{"formula": "FeNZr₂", "sg": "No. 11", "case": "double counting: fixed, bands: pbesol, kelvin: 600", "xc": "PBEsol+DMFT at 600 K with a fixed double counting", "magnetic ions' share of the states at the poorer edge of the gap by DMFT, taken as 0 if there is no gap or a wide band sets it [%]": 0.00}